With HSEsol, we obtain for a niobium atom occupying a hafnium lattice site (12-fold site) in trigonal Hf6VAs2 (P31m) (substitution level 1/18) an average DOS within approximately ±0.4 eV of the Fermi level of 0.518 states/eV per atom.